Calculated properties

Ba$_2$ZnSi$_2$O$_7$ (space group C2/c, monoclinic); an optimally tuned hybrid with spin-orbit coupling; calculated E$_{gap}$: 7.44 eV
KCu$_2$AsS$_3$ (space group P$\bar{1}$, triclinic); hybrid DFT (HSE06); calculated E$_{gap}$: 2.36 eV
ZnBe$_2$Te$_3$ (space group Cc, monoclinic); AMSET (on r²SCAN's bands); electron drift mobility in the PV cell: 168.0 cm²/Vs; hole mobility in the cell: 145.9 cm²/Vs
BaYTl$_2$ (space group Amm2, orthorhombic), spin polarization neglected; DFT (r2SCAN); mass density: 7.50 g/cm3; N(E$_F$): 0.647 per eV per atom